Calculated properties

formula, symmetry, theory, result
Ag2Zn2TeO6, C2/m, r2SCAN, electron density of states mass 0.46 m_e; effective density of conduction states at 300 K 7.7e+18 per cm³; distance to the next conduction band 3.41 eV; hole mass 1.8 m_e; hole density of states mass 3.1 m_e; effective density of valence states at 300 K 1.3e+20 per cm³
Rb3CeTb2S6, C2/m, r2SCAN+rVV10, electron density of states mass 1.0 m_e; effective density of conduction states at 300 K 2.5e+19 per cm³; distance to the next conduction band of its spin 0.18 eV; distance to the conduction bottom of the other spin 0.06 eV; hole density of states mass 20 m_e; effective density of valence states at 300 K 2.3e+21 per cm³
Rb2Ag2MgBr6, C2/m, r2SCAN+rVV10, electron density of states mass 0.36 m_e; effective density of conduction states at 300 K 5.4e+18 per cm³; distance to the next conduction band 1.54 eV; hole mass 1.4 m_e; hole density of states mass 2.3 m_e; effective density of valence states at 300 K 8.9e+19 per cm³
Ac2CuAlO6, P4/mmm, r2SCAN, electron density of states mass 1.9 m_e; effective density of conduction states at 300 K 6.7e+19 per cm³; distance to the next conduction band of its spin 0.87 eV; hole mass 0.47 m_e; hole density of states mass 2.2 m_e; effective density of valence states at 300 K 8e+19 per cm³
RaIrCl6, C2/c, r2SCAN+rVV10, electron density of states mass 10 m_e; effective density of conduction states at 300 K 8.1e+20 per cm³; distance to the next conduction band of its spin 0.00 eV; hole mass 9.0 m_e; hole density of states mass 6.6 m_e; effective density of valence states at 300 K 4.3e+20 per cm³
CrVO3, P1, r2SCAN+U, electron density of states mass 3.9 m_e; effective density of conduction states at 300 K 2e+20 per cm³; distance to the next conduction band of its spin 0.29 eV; hole mass 5.8 m_e; hole density of states mass 4.6 m_e; effective density of valence states at 300 K 2.5e+20 per cm³
Sr3FeScO6, R-3c, r2SCAN+U, electron density of states mass 20 m_e; effective density of conduction states at 300 K 2.3e+21 per cm³; distance to the next conduction band of its spin 0.27 eV; hole mass 48 m_e; hole density of states mass 22 m_e; effective density of valence states at 300 K 2.6e+21 per cm³
Ba2PbSi2O6(SO4), Pnma, r2SCAN, electron density of states mass 2.3 m_e; effective density of conduction states at 300 K 8.6e+19 per cm³; distance to the next conduction band 0.00 eV; hole mass 3.4 m_e; hole density of states mass 6.5 m_e; effective density of valence states at 300 K 4.1e+20 per cm³
SrPtNpO6, P-31c, r2SCAN, electron density of states mass 9.0 m_e; effective density of conduction states at 300 K 6.8e+20 per cm³; distance to the next conduction band of its spin 0.00 eV; distance to the conduction bottom of the other spin 0.09 eV; hole mass 2.1 m_e; hole density of states mass 2.6 m_e
SrZn2As2, I4/mmm, r2SCAN, electron density of states mass 0.33 m_e; effective density of conduction states at 300 K 4.8e+18 per cm³; distance to the next conduction band 0.75 eV; hole mass 0.28 m_e; hole density of states mass 0.57 m_e; effective density of valence states at 300 K 1.1e+19 per cm³
C8H6ClN3O2S4, P-1, r2SCAN+rVV10, electron density of states mass 9.5 m_e; effective density of conduction states at 300 K 7.4e+20 per cm³; distance to the next conduction band 0.09 eV; hole mass 20 m_e; hole density of states mass 13 m_e; effective density of valence states at 300 K 1.1e+21 per cm³
CaGeSe2, Pm, r2SCAN+rVV10, electron density of states mass 0.75 m_e; effective density of conduction states at 300 K 1.6e+19 per cm³; distance to the next conduction band 0.47 eV; hole mass 0.36 m_e; hole density of states mass 0.55 m_e; effective density of valence states at 300 K 1e+19 per cm³